Computed values

Within r2SCAN meta-GGA, Ga5RuO4 in C2/m, no. 12 is found to have a V/N of 12.0 Å³/atom.
SrCaAu2As2 in Pmma, no. 51 was studied in r2SCAN+rVV10, where its heat of formation equals -1.01 eV/atom.
Within r2SCAN+rVV10, CoAlCrBSe6 in R3, no. 146 (remark: the magnetic order is undecided) is found to have a maximum local magnetic moment of 2.83 Bohr magnetons, a net magnetization of 0.11 T, a magnitude of the spin polarisation of the Fermi-level density of states of 32 % and an E(lowest non-FM order) − E(FM) of -2 meV per magnetic atom.
Au2Se in P4/nmm, no. 129 was studied in r2SCAN+rVV10, where its B0 equals 35 GPa.
Within r2SCAN meta-GGA, CsCN (cesium cyanide) in R3m, no. 160 is found to have a crystal density of 3.47 g/cm3 and an atomization energy per atom of 4.74 eV/atom. When CsCN (cubic, Pm-3m) is measured, the density is 3.34 g/cm³ (298 K).
NiTiC12F6 in P-3, no. 147 was studied in r2SCAN+rVV10 (remark: the magnetic order is undecided), where its maximum local magnetic moment equals 1.67 Bohr magnetons, its net magnetization equals 0.11 T, its magnitude of the spin polarisation of the Fermi-level density of states equals 86 % and its E(lowest non-FM order) − E(FM) equals 0.0 meV per magnetic atom.
AuGaTiS4 in P21/c, no. 14 was studied in r2SCAN+rVV10, where its crystal density equals 4.77 g/cm3, its energy relative to competing phases equals 25 meV atom⁻¹, its atomization energy per atom equals 4.37 eV/atom and its density of states at the Fermi level equals 0.09 per eV per atom.
Within r2SCAN meta-GGA, Mn4AlSnGe in P1, no. 1 (remark: the magnetic order is undecided) is found to have a magnetic moment per atom of 1.73 μ_B/atom.
Within r2SCAN meta-GGA, CuSc2O3(TeO3) in P21/c, no. 14 is found to have a magnetic moment per atom of 0.00 μ_B/atom.
Within r2SCAN meta-GGA, Mn5CoGe2 in Amm2, no. 38 is found to have a maximum local magnetic moment of 3.69 Bohr magnetons, a net magnetization of 1.30 T, a magnitude of the spin polarisation of the Fermi-level density of states of 9 % and an E(lowest non-FM order) − E(FM) of -67 meV per magnetic atom.
K4HgP2 in R-3m, no. 166 was studied in HSE06 hybrid DFT, where its calculated smallest valence-to-conduction band separation at the same k-point equals 1.77 eV and its bandgap calculated with spin–orbit coupling (SOC) equals 1.70 eV.
CaY4Co4RuC5 in P42/m was studied in r2SCAN meta-GGA, where its rigidity modulus equals 64 GPa and its Young's modulus (Y) equals 165 GPa.
Within r2SCAN meta-GGA, Mg3Mn2N4 in P1, no. 1 is found to have a heat of formation of -0.76 eV/atom.
Within r2SCAN meta-GGA, KBa2SrCrTiRu2O12 in Cmme is found to have a rigidity modulus of 111 GPa and a Young's modulus (Y) of 274 GPa.
Within HSE06 hybrid DFT, Ag4CdFe2SnO8 in C2/m is found to have a V/N of 13.7 Å³/atom.
Pb3Yb2SnTe6 in P3m1, no. 156 was studied in r2SCAN+rVV10, where its crystal density equals 7.80 g/cm3 and its atomization energy per atom equals 3.57 eV/atom.